Calculated properties

Task: estimate the GGA-PBE result for a (11-20) film of MoP (about 10 Å thick, with N for the outermost P).
Answer: work function 4.00 eV